{"compound": "Al/Cu-terminated η2-CuAl(001) slab (axes b < c < a) with adsorbed atomic F", "system": "lateral cell area: 1.23 nm²", "method": "rev-vdW-DF2", "remark": "not checked against measurements; the surface itself rearranges; may be far too high, as forms that rebuild the surface were set aside", "mean formation energy per adsorbate (8.1 per nm², against F2(g)) [eV]": -4.37}